Mg3RhSn (041) (#63); DFT-PBEsol; surface energy: 1.01 J/m²
ScAl2B6 (P6/mmm), (11-21) surface; DFT-r2SCAN; surface energy: 1.86 J/m²